Computed values

Task: estimate the r2SCAN+SOC result for NiPt5 (P4/mmm, No. 123).
Answer: density of states within about 0.2 eV of the Fermi level 1.210 states/eV per atom, largest spin moment on one atom 0.957 μB and largest orbital moment on one atom, in size 0.060 μB

Task: estimate the HSE06 result for Rb5AgO2S (P4/mmm, No. 123).
Answer: density 3.441 g/cm³, mean distance to the nearest neighbour 2.616 Å, lattice constant a 5.519 Å, lattice constant c 9.495 Å and mean distance from the S site to its 12 nearest neighbours 3.697 Å

Q: What does HSE06+D3(BJ) give for Hf3PtSe8 (P-1, No. 2) (C2/m configuration)?
A: The calculated band gap is 0.76 eV.

Task: estimate the MS-PBEl result for BaSrLi2P2 (P-3m1).
Answer: formation energy -1.02 eV/atom